Computed values

Sc2InGa4AlAs8 in Pm / PBEsol / formation energy from the elements -0.37 eV per atom
Ca4IrO6 (calcium iridium oxide) in R-3c, calcium-site barium (BaCa) (6-fold site), 1 in every 16 substituted / r²SCAN (remark: doubtful: two programs disagree under PBEsol) / substitution energy E_sub 2.19 eV